Crystal; Space group; Theory; net magnetization [μB/atom]
monoclinic TiAl3N4; Pm, no. 6; DFT-PBE; 0.1